Computed values

Task: estimate the rev-vdW-DF2 result for SiH3(NiPr2) adsorbed on W(110), with half a layer of O in threefold hollows (2×1) (coverage 0.88 per nm², intact) (remark: not checked against measurements; at best metastable, as a reacted form is lower in r2SCAN+rVV10).
Answer: E_ads (negative for stable adsorption) -1.01 eV

Q: What does r2SCAN ΔSCF give for Au_{Ga} in CuAu-type InGaAs2 (In and Ga in alternate (001) planes (the real alloy is mostly random), charge 0, atom: Ga with 4 As at 2.43 to 2.49 Å, 4.3 Å from the defect) (remark: such values missed their lab check, which had only other elements; one k-point can split like atoms by about 0.3 eV; less sure, as charge may have moved towards the hole)?
A: The Ga 2p core-level shift relative to the perfect crystal is -0.17 eV and the core-hole screening component of the gallium 2p XPS chemical shift vs. the defect-free crystal is -0.04 eV.

Task: estimate the PBEsol on r2SCAN geometries result for Ag on Ta's site in amorphous Ir45Ta55 (mean over sites) (remark: not checked against measurements; a learned potential made the glass; only 2 sites gave a value).
Answer: E_sub (vs. bulk Ag and bulk Ta) 1.47 eV

Q: What does HSE06 give for the V_{O}–Ca_{Ga} complex in beta-Ga2O3 [C2/m, monoclinic] (charge +2, spin 1/2, on the Ga site with 4 O at a mean 1.84 Å and the O site with 3 Ga at a mean 1.91 Å, about C1 symmetry, nucleus: Ga with 4 O at 1.82 to 1.85 Å, 3.33 Å from the atom with the most spin)?
A: The ⁶⁹Ga quadrupole coupling constant is 17.2 MHz, the asymmetry parameter η is 0.55, the ∫(ρ↑ − ρ↓) dV over the atom's Voronoi cell is -0.002 electrons, the s-projected spin magnetization within the atom's PAW sphere is -0.001 electrons and the p-orbital spin population in the atom's PAW sphere is -0.001 electrons.

Q: What does r2SCAN give for Br bound to the N vacancy in ZrN [Fm-3m, cubic] (Br neighboring 6 Zr and 12 N, vacancy creation included, reference states: Br2(g) for added Br, elemental nitrogen for removed N) (remark: not checked against measurements)?
A: The solution energy without ZPE correction is 6.41 eV and the heat of solution with zero-point correction is 6.45 eV.

Task: estimate the optB88-vdW//rev-vdW-DF2 result for the elementary step CH2CH* + * → CH2C* + H* on NiAl(100) with Al termination (remark: not checked against measurements).
Answer: ΔE of reaction with adsorbates at infinite separation 0.20 eV

Q: What does r2SCAN with HSE06 band edges give for Fe_{Ta} in Aurivillius-phase SrBi2Ta2O9 [Cmc21, orthorhombic] (remark: less sure for a partly filled d or f shell; a charge may not be stable; the host's gap is unsure; this method missed its lab check)?
A: The acceptor level (−/0) above Ev is 1.33 eV, the acceptor level (−/0) below Ec is 2.44 eV, the double acceptor level (2−/−) above Ev is 1.54 eV and the double acceptor level (2−/−) below Ec is 2.23 eV.

Q: What does DD-RSH-CAM give for Ag on Hf's site in HfSiO4 [I41/amd]?
A: The 0–0 transition energy for hole capture starting from charge state -3 is 4.74 eV, the Franck–Condon relaxation energy on hole trapping by the -3 charge state is 1.05 eV, the average phonon energy for hole capture in charge state -3 is 83 meV, the lower bound on the Huang–Rhys factor S for hole capture in charge state -3 is 12.7, the classical activation energy for non-radiative capture of a hole by the defect with charge -3 is 3.26 eV and the vertical emission energy for radiative hole capture by the -3 state is 3.69 eV.

Task: estimate the r2SCAN+rVV10 result for the etch step *ZrF4 + HCl(g) → *ZrF4-Cl + H (on 1 O), where Cl is shared with Zr (HCl splitting its H-Cl bond) on fluorinated monoclinic ZrO2(-111) (F: 18.0 nm⁻²) (one Zr whose initial neighbour distances are O 1.97, O 1.99, O 2.24, F 2.02, F 2.07, F 2.16, F 2.36 Å, in a 1.33 nm² cell) (remark: not checked against measurements; the product is barely a minimum; the surface is metastable, as it has a lower form).
Answer: relative energy of the product (separated reactants = 0) 1.02 eV

Task: estimate the binary-encounter-Bethe (BEB) theory on Hartree-Fock orbitals with an ωB97M-V threshold result for gaseous Co(CO)(NO)(thf) (name: carbonyl(nitrosyl)(tetrahydrofuran)cobalt) (remark: not checked against measurements; its ionization threshold is unsure; Hartree-Fock's electronic state differs from DFT's, so it's rougher; spin-contaminated).
Answer: maximum total electron-impact ionization cross section 18.8 Å² and electron energy at which the ionization cross section peaks 93 eV

Task: estimate the DD-PBE0 on HSE06 geometries result for Mo_{In} in cubic In2O3 (charge +1, spin 1, on the In site with 6 O at a mean 2.19 Å, about C2 symmetry, nucleus: In with 6 O at 2.17 to 2.26 Å, 3.82 Å from the atom with the most spin, mean of 2 alike).
Answer: quadrupolar coupling constant CQ of ¹¹⁵In 156 MHz and ∫(ρ↑ − ρ↓) dV over the atom's Voronoi cell 0.002 electrons

Task: estimate the r2SCAN+rVV10 result for the reaction O-H* + O-SiH3* → (O)2SiH2* + H2 (later ligand exchange; following O-H* + SiH3(NiPr2) → O-SiH3* + HNiPr2; the grafted Si is bonded to one O of the surface) on (101) face of α-cristobalite (SiO2) bearing 4.9 single silanols (≡Si–OH) per square nanometre (cell area 1.63 nm²) (remark: charges from the smooth valence density).
Answer: transition-state Bader charge of the reacting oxygen atom -1.53 e and transition-state Bader charge of the reacting silicon atom 2.90 e

Task: estimate the ωB97X-D3(BJ) result for the reactant adduct in the vapor-phase ligand-exchange step HfF4 + SiH(CH3)3 → HfHF3 + SiF(CH3)3 (in the singlet electronic state).
Answer: molar entropy at 298 K and 1 bar referenced to the isolated reactants -133.1 J/(mol K) and net Hirshfeld charge on the first reactant moiety -0.17 e

Q: What does r2SCAN on HSE06 geometries give for the V_{Al}–S_{N} complex in wurtzite AlN [P63mc, hexagonal] (charge 0, spin 1, about Cs symmetry, nucleus: Al with 4 N at 1.87 to 1.89 Å, 1.88 Å from the atom with the most spin, mean of 2 alike) (remark: the isotropic part lacks core polarization)?
A: The isotropic hyperfine parameter a for ²⁷Al is -14.6 MHz and the ²⁷Al anisotropic hyperfine constant b (A∥ = a + 2b) is 0.51 MHz.

Q: What does r2SCAN on r2SCAN+rVV10 geometries give for a surface N atom (bonded to 2 H and Si, and to Si of the adsorbate; donating an H bond to N; level with the adsorbate-free surface's top heavy atom; one of 2 alike) beside intact adsorbed SiH2Cl2 on β-Si3N4(10-10) surface with 4.5 NH2 and 4.5 NH groups per nm² (surface coverage 0.76 nm⁻²)?
A: The atoms-in-molecules (AIM) charge on N in the ground state is -1.72 e and the Bader charge on core-ionised N, counting the hole's positive charge is -1.49 e.

Task: estimate the r2SCAN ΔSCF result for a Ga atom (neighbours O at 1.78, 1.82, 1.86 and 1.87 Å; nearest metal In at 3.04 Å) in amorphous In-Ga oxide (In:Ga = 1:2) (defect-free, quenched sample 8) (remark: not checked against measurements; a learned potential made the glass).
Answer: ΔBE(Ga 2p) relative to the Ga mean in the defect-free film -0.44 eV